* cubic Ni3Si [Fm-3m, #225]: GGA-PBEsol density of states within about 0.2 eV of the Fermi level 0.666 states/eV per atom, mean Fermi velocity 4.517 10⁵ m/s
* tetragonal AgCuPS4 [I-4, #82], -1.5% biaxial strain in the (001) plane: GGA-PBEsol density of states within about 0.2 eV of the Fermi level 0.746 states/eV per atom, energy relative to the unstrained cell 1.315 meV/atom, mean in-plane stress, positive in tension -0.475 GPa
* monoclinic PtPdNi2SiGe3 [Pm, #6], -2.4% uniaxial strain along [001], other dimensions held: r²SCAN density of states within about 0.2 eV of the Fermi level 0.288 states/eV per atom, energy relative to the unstrained cell 6.345 meV/atom, uniaxial stress, positive in tension -5.853 GPa
* orthorhombic Au2GaSn2 [Cmc2_1, #36], +2.4% uniaxial strain along [010], other dimensions held: r²SCAN density of states within about 0.2 eV of the Fermi level 0.245 states/eV per atom, energy relative to the unstrained cell 4.761 meV/atom, uniaxial stress, positive in tension 2.530 GPa